Computed values

Crystal; Space group; Functional; Remark; Net magnetic moment [μB/atom]
DyRhIn; #189; r²SCAN+rVV10; 4f moments left out; 0.0
Y3Zn3Al2; #63; r2SCAN; the magnetic order is undecided; 0.1
Mg2SCl2; #164; r2SCAN; -; 0.0
Te17Se12; #1; r²SCAN+rVV10; -; 0.0
Pt11ZrS24; #148; r²SCAN+rVV10; -; 0.0
wurtzite-derived ZnSiN2; -; r2SCAN; -; 0.0
Mg3Ta4O12F2; #166; r2SCAN; -; 0.0
TaRh; #51; r2SCAN; -; 0.0
K6PdSn2; #166; r2SCAN; -; 0.0
Bi3Ge6WO18; #1; r2SCAN; the magnetic order is undecided; 0.0
Mg2InPN4; Pmn21; r2SCAN; -; 0.0
Lu17Al6MoO36; #1; r2SCAN; the magnetic order is undecided; 0.1